binary-encounter-Bethe (BEB) theory on Hartree-Fock orbitals with an ωB97M-V threshold run on gaseous GaCl2(dmp), name: dichloro(3-dimethylaminopropyl)gallium (remark: not checked against measurements) finished: σ_max (total electron-impact ionization) = 23.2 Å², position of the maximum in the electron ionisation cross-section = 76 eV